First-principles data

| crystal | symmetry | system | functional | remark | result |
|---|---|---|---|---|---|
| gas-phase ion-pair formation e⁻ + Se(SMe)2 → Se(SMe)⁻ + SMe⁺ (rearranged) + e⁻ | - | - | r2SCAN-D4//ωB97X-D3(BJ) | not checked against measurements | thermochemical threshold at 0 K 8.32 eV |
| amorphous In-Ga mixed oxide with a molar In-to-Ga ratio of 1:5 | - | O atom (bonded to 3 Ga; 3.27 Å from the defect) at interstitial H (charge +1; as a hydroxyl; nearest metals Ga at 2.5 Å, In at 2.6 Å, Ga at 2.6 Å, Ga at 2.7 Å and In at 2.8 Å) | r2SCAN meta-GGA | such values missed their lab check; a learned potential made the glass | oxygen-17 quadrupolar coupling C_Q 4.98 MHz; electric field gradient asymmetry parameter 0.55 |
| scission of SiH3N(CH3)2* into N(CH3)2* and SiH3* on Si-terminated TiSi2 (111) in the C54 structure, precovered with 4.4 CH3CH(CH3)O per nm² | - | in-plane cell area 1.36 nm² | optB88-vdW//rev-vdW-DF2 | the same calculation in rev-vdW-DF2 missed its lab check on clean surfaces' barriers; the layer has a lower arrangement that the search missed; the surface itself rearranges; counts from the reactant's rearranged layer; the top may be too high, as its layer is in a higher form than the reactant's; the search may have missed a lower arrangement of the layer | transition-state level on the energy profile, with the gas-phase reactant as zero 2.60 eV |
| a-Ta2O5 | - | reaction Ta-O + H2S → Ta-SH + H-O of one molecule with one Ta-O bond, at one Ta–O–Ta linkage of 133°, 1.94 Å breaking bond selected for a low-energy final state, target Ta bonded to 6 O, leaving O to 2 Ta | r2SCAN+rVV10 | not checked against measurements; a learned potential made the glass; other bonds change too; the search is unsure in glasses with a metal | energy of the molecular precursor state relative to the gas-phase molecule plus the empty glass 0.11 eV |
| amorphous oxide with a metal composition of In:Ga:Zn = 3:2:1 | - | Ga atom (with a share of the trapped electrons; neighbours O at 1.86, 1.88 and 1.95 Å; nearest metal Ga at 2.60 Å; 1.54 Å from the defect) at an O vacancy (charge 0; the missing O was bonded to 1 In and 2 Ga; nearest metals Ga at 1.5 Å, Ga at 1.7 Å, In at 2.7 Å, Ga at 3.3 Å and Zn at 3.6 Å) | HSE06 on r2SCAN geometries | such values missed their lab check; a learned potential made the glass; the sign means little, as η is near 1 | quadrupole interaction constant C_Q of the ⁷¹Ga nucleus 19.9 MHz; electric field gradient asymmetry parameter 0.89 |
| the aqueous cleavage of the Si-N bond of Si(NH2)2(OH)-NH2 (a cluster model of silicon nitride) by HF with H3PO4 | - | 3 further explicit waters, etchant at 1 mol/L, its parts already together, associative path | r2SCAN-D4/SMD//B3LYP-D4 | this method missed its lab check | ΔG(TS4) vs. separated reactants (Si-O formation, 25 °C) -68.0 kJ mol⁻¹; free energy of intermediate 5 (adduct) at 25 °C with respect to the separated reactants -112.9 kJ mol⁻¹; relative free energy ΔG of the adduct intermediate Int6 at 25 °C with the separated reactants taken as zero -145.0 kJ mol⁻¹; TS6 Gibbs energy vs. free reactants (Si-N bond rupture, 25 °C) -110.4 kJ mol⁻¹; G(product complex) − G(separated reactants) at 25 °C -156.5 kJ mol⁻¹ |
| NbAl3 | I4/mmm | Hf impurity, element-rich limits at μi = μi(pure element) or where a vacancy formation energy reaches zero, other compounds neglected | PBEsol on r2SCAN geometries | the same calculation in r2SCAN missed its lab check; this route is in doubt | activation energy for Al-vacancy-mediated diffusion at equilibrium under Nb-rich conditions, referenced to the most stable site 2.80 eV; activation energy for Al-vacancy-mediated diffusion at equilibrium under Al-rich conditions, referenced to the most stable site 5.63 eV |
| amorphous oxide with a metal composition of In:Ga:Zn = 2:1:1 | - | O atom (neighbours Ga at 1.87 Å (which has 5 O), In at 2.08 Å (4 O), In at 2.21 Å (5 O); 1.61 Å from the defect) at an O vacancy (charge +2; the missing O was bonded to 2 In, 1 Ga and 1 Zn; nearest metals In at 2.1 Å, Ga at 2.4 Å, In at 2.7 Å, Zn at 2.7 Å and In at 3.5 Å) | r2SCAN with half a core hole | such values missed their lab check; a learned potential made the glass | defect-induced shift of the same atom's O K-edge onset -0.09 eV; change in oxygen K-edge X-ray absorption centroid energy from that of the same atom without the defect -0.24 eV |